TiAl (space group P4/mmm), L10 phase, relaxed shear along [110] on the (001) plane by DFT-r2SCAN (remark: run without spin, though a magnetic state lies lower at the highest stress; past the first instability in r2SCAN) → volume change (at 21% shear strain) 3.4 %, volume change (at 24.5% shear strain) 4.2 %, volume change (at 28% shear strain) 5.0 %
AlAs (space group F-43m), (111)[11-2] shear superimposed on a constant hydrostatic tensile stress of 2 GPa, other stress components relaxed, stress and strain relative to the hydrostatic state by DFT-r2SCAN → volume change (at 1.4% shear strain) 0.0 %, volume change (at 3.5% shear strain) 0.0 %, volume change (at 7% shear strain) -0.1 %, volume change (at 10.5% shear strain) -0.3 %, volume change (at 14% shear strain) -0.6 %, volume change (at 17.5% shear strain) -1.0 %